* Pt₅NiPdSi₂ (I4̄m2), under biaxial strain of +1% in the (001) plane: hybrid DFT (HSE06) density of states within about 0.2 eV of the Fermi level 0.394 states/eV per atom
* Ni₃Sb (P6₃/mmc), 10 GPa: DFT (r2SCAN) density of states within about 0.2 eV of the Fermi level 0.692 states/eV per atom
* MgLa₃O (Pm3̄m), 1 GPa: DFT (LDA) density of states within about 0.2 eV of the Fermi level 0.791 states/eV per atom
* MnGa₂ (I4/mmm): DFT (PBEsol) density of states within about 0.2 eV of the Fermi level 0.476 states/eV per atom, mean Fermi velocity 2.868 10⁵ m/s, spin polarisation near the Fermi level -79.63 %, shear modulus (Hill average) 46.27 GPa, Young's modulus (Hill average) 125.6 GPa, elastic constant C11 177.9 GPa
* AgTi₇ (Fm3̄m): DFT (LDA) density of states within about 0.2 eV of the Fermi level 1.929 states/eV per atom
* NbPtS₂Se₂ (Pm), 1 GPa: r²SCAN+D3(BJ) density of states within about 0.2 eV of the Fermi level 0.490 states/eV per atom
* Ni₂AuSn₄ (R3̄m), 2.5 GPa: DFT (PBEsol) density of states within about 0.2 eV of the Fermi level 0.354 states/eV per atom
* Ti2Fe (I4/mmm), +1% biaxial strain in the (110) plane: WC density of states within about 0.2 eV of the Fermi level 1.249 states/eV per atom, mean Fermi velocity 2.332 10⁵ m/s
* NpTe₂ (P4/nmm): DFT (LDA) density of states within about 0.2 eV of the Fermi level 2.971 states/eV per atom, spin polarisation near the Fermi level 93.77 %, largest spin moment on one atom 3.757 μB
* MgCu2-type ScNi₂: r²SCAN+rVV10 density of states within about 0.2 eV of the Fermi level 0.682 states/eV per atom
* Hf2Fe7 (C2/m): DFT (r2SCAN) density of states within about 0.2 eV of the Fermi level 0.547 states/eV per atom, spin polarisation near the Fermi level -15.61 %, largest spin moment on one atom 2.644 μB
* Ru₂IrCo₃Ni₂ (Pmmm), under biaxial strain of -1.5% in the (001) plane: PBEsol+SOC density of states within about 0.2 eV of the Fermi level 1.257 states/eV per atom, largest spin moment on one atom 1.464 μB, largest orbital moment on one atom, in size 0.061 μB
* Mn₄Co₅ (I4/mmm), under uniaxial strain of +2.4% in the [100] direction: DFT (PBEsol) density of states within about 0.2 eV of the Fermi level 1.374 states/eV per atom, spin polarisation near the Fermi level 19.61 %, largest spin moment on one atom 2.353 μB, energy relative to the unstrained cell 2.702 meV/atom, uniaxial stress, positive in tension 3.281 GPa
* PdCoCu₄ (Pmmm): DFT (r2SCAN) density of states within about 0.2 eV of the Fermi level 0.451 states/eV per atom, spin polarisation near the Fermi level -30.09 %, largest spin moment on one atom 1.804 μB
* ScNi₂Cd (Fm3̄m): revTPSS density of states within about 0.2 eV of the Fermi level 0.721 states/eV per atom, mean Fermi velocity 4.629 10⁵ m/s
* Ag₃Zn (Fm3̄m), fixed Li₃Zn cell: hybrid DFT (HSE06) density of states within about 0.2 eV of the Fermi level 0.236 states/eV per atom, mean Fermi velocity 15.84 10⁵ m/s
* Sr₄CaZn (P4/mmm), -3.6% biaxial strain in (001), no Poisson relaxation: optPBE-vdW density of states within about 0.2 eV of the Fermi level 1.085 states/eV per atom, energy relative to the unstrained cell 14.11 meV/atom, mean in-plane stress, positive in tension -1.515 GPa
* In₂AlP₃ (C2/m): DFT (PBEsol) density of states within about 0.2 eV of the Fermi level 0.310 states/eV per atom
* Sr₂Au₄AgSn₃ (P4̄m2), under biaxial strain of -1% in the (001) plane: v2-sregTM density of states within about 0.2 eV of the Fermi level 0.371 states/eV per atom
* delta-AuSn: HSEsol density of states within about 0.2 eV of the Fermi level 0.294 states/eV per atom, mean Fermi velocity 13.03 10⁵ m/s
* Ni₅CdP (P4/mmm): DFT (LDA) density of states within about 0.2 eV of the Fermi level 0.746 states/eV per atom
* InBi (P4/nmm), under biaxial strain of -2.4% in the (100) plane: DFT (r2SCAN) (remark: doubtful) density of states within about 0.2 eV of the Fermi level 0.246 states/eV per atom, mean Fermi velocity 6.248 10⁵ m/s, energy relative to the unstrained cell 4.462 meV/atom
* Ta₃As₄ (I4/mmm): DFT (PBEsol) density of states within about 0.2 eV of the Fermi level 0.359 states/eV per atom
* RuCoCuAl (P4mm), +2.25% shear strain between [001] and [110]: rev-vdW-DF2 density of states within about 0.2 eV of the Fermi level 1.216 states/eV per atom, mean Fermi velocity 2.550 10⁵ m/s, spin polarisation near the Fermi level -35.50 %, largest spin moment on one atom 0.969 μB
* Ti₂C (P3̄m1), fixed Zr₂C cell: MN15-L density of states within about 0.2 eV of the Fermi level 0.993 states/eV per atom, mean Fermi velocity 2.133 10⁵ m/s
* Hg₂Zn₂STe₃ (Pmmm): DFT (r2SCAN) density of states within about 0.2 eV of the Fermi level 0.329 states/eV per atom
* CuAu₆In₂ (C2/m): OFR2 density of states within about 0.2 eV of the Fermi level 0.296 states/eV per atom
* Re₄Fe₂PtPd₃ (P4mm), fixed Re₄Fe₂PtNi₃ cell: r²SCAN-L density of states within about 0.2 eV of the Fermi level 0.854 states/eV per atom, spin polarisation near the Fermi level 5.96 %, largest spin moment on one atom 1.759 μB
* Ti3Ni2Cu (P-3m1): BLYP density of states within about 0.2 eV of the Fermi level 1.365 states/eV per atom
* CeIrGa₃ (I4mm): MS1 density of states within about 0.2 eV of the Fermi level 0.911 states/eV per atom
* Zr₄HfSiN₂ (P6̄m2), under biaxial strain of +2.4% in the (0001) plane: r²SCAN+SOC density of states within about 0.2 eV of the Fermi level 0.616 states/eV per atom, energy relative to the unstrained cell 16.55 meV/atom, mean in-plane stress, positive in tension 6.290 GPa
* PdFeCo₆ (Cmmm): DFT (r2SCAN) density of states within about 0.2 eV of the Fermi level 0.755 states/eV per atom, spin polarisation near the Fermi level -66.94 %, shear modulus (Hill average) 69.11 GPa, Young's modulus (Hill average) 185.8 GPa, largest spin moment on one atom 3.076 μB, Poisson's ratio (Hill average) 0.344